DFT results

According to r2SCAN, ScPdAu [I4mm] has a Sc–Pd nearest-neighbor distance of 2.81 Å and a Pd–Au nearest-neighbor distance of 2.85 Å.